According to PBEsol+SOC, the point defect Fe_Ni in NiO3Sn [R3c] (1/8 substitution) (remark: doubtful: the moment doesn't fit the electron count, so bands are partly filled on this k-mesh) has a total magnetization of the cell of 2.209 μB, a maximum spin magnetic moment on a single atom of 3.567 μB and a highest atom-resolved orbital moment mL in absolute value of 0.263 μB. At the r²SCAN+rVV10+SOC level, the (110) surface of Hf3ZrC4 [P4/mmm] (9.2 Å film) shows a mean density of states in a window of roughly ±0.2 eV centred on EF of 0.141 states/eV per atom. At the LDA level, FeSSe (001) [P213] (t_film = 11.0 Å) (remark: doubtful: it includes the strain energy of another functional's geometry) shows a specific surface energy of 1.41 J m⁻². At the HSE06+D3 level, S2Se3TeZr3 [Cm] shows an average interlayer spacing of 6.405 Å.